Computed values

crystal & space group & case & functional & calculated band gap [eV] & observed \\
\hline
Bi2GeO5 & Cmc21 & - & DD-PBE0 & 4.11 & Bi2GeO5 (orthorhombic, Cmc21): optical gap 3.35 eV (powder, nanostructure, from absorption edge near 370 nm, nanosheet microflowers, UV-vis diffuse reflectance) \\
ordered AlPSe$_{2.5}$S$_{0.5}$ & No. 8 & - & HSE06+D3(BJ) & 0.99 & - \\
Ba$_{2}$BeAs$_{2}$ (barium beryllium arsenide) & No. 36 & - & HSEsol & 0.00 & - \\
Y-Fe-Ni compound Y$_{2}$FeNi & No. 123 & - & DFT-HSE06 & 0.00 & - \\
ordered Ga$_{0.25}$In$_{0.75}$As$_{0.5}$P$_{0.25}$Sb$_{0.25}$ & No. 6 & - & DFT-r2SCAN & 0.00 & - \\
ordered Sn$_{0.5}$Ge$_{0.5}$Se$_{0.5}$Te$_{0.5}$ & No. 160 & - & DFT-HSE06 & 0.65 & - \\
Ta-V compound Ta$_{3}$V$_{2}$ & No. 69 & - & N12 & 0.00 & - \\
MoSi2-type Au$_{2}$Al & No. 139 & -0.5% biaxial strain in the (001) plane & DFT-HSE06 & 0.00 & unstrained Au2Al (phase not stated): band gap 0 eV (metallic, no gap) \\
AlBP$_{2}$ & No. 31 & +2.4% uniaxial strain along [001], other dimensions held & GW (G0W0 from r2SCAN) & 1.53 & - \\
V-Mo compound V$_{3}$Mo$_{2}$ & No. 166 & - & AM05 & 0.00 & - \\
InAl3As4 & P-43m & +1.6% uniaxial strain along [001], other dimensions held & DD-r2SCANH & 2.20 & - \\
gamma-In$_{2}$S$_{3}$ & - & on the lattice of Y2S3 & DFT-r2SCAN & 0.00 & In2S3 (γ, P-3m1): optical gap 1.44 eV (300 K, Sb-doped, absorption) \\